revTPSS gives SnGe3Te4 (space group Amm2) (remark: doubtful: it includes the strain energy of another functional's geometry) an energy relative to the composition-weighted average of GeTe and SnTe in their I4/mmm forms of 9.434 meV/atom.